Simulation summary

compound; space group; theory; volume [Å³/atom]
Pb2Cl5F; I4mm; r2SCAN; 35.0
ordered Cd₀.₈Hg₀.₂Se; I4̄m2; r2SCAN; 29.0
WSTe; R3m; r²SCAN+rVV10+SOC; 21.7
In₂AlGa₃P₆; Cm; PET-OMAD-S (machine-learned potential); 21.9